Computed values

CsMn₄Cl₉ (I4₁/a, tetragonal) by r²SCAN+U+rVV10 => atomic volume 24.7 Å³/atom
AuInSe₂ (Ibam, orthorhombic) by r²SCAN+rVV10 => atomic volume 26.4 Å³/atom